{"compound": "hexagonal InN (P63mc) in which Se substitutes for 1.39% of the N (dopant concentration 4.5×10²⁰ cm⁻³)", "system": "periodic dopant array, charge state q = 0, cell fixed to the undoped r2SCAN lattice, local symmetry 3m", "method": "r2SCAN", "remark": "not checked against measurements", "avg. NN bond length at the Se atom [Å]": 2.571, "minimum nearest-neighbour distance of Se [Å]": 2.564, "max. Se NN distance [Å]": 2.593, "distance of Se from the ideal lattice position [Å]": 0.05, "mean radius R1 of the replaced atom's first coordination shell in the dopant-free host [Å]": 2.163}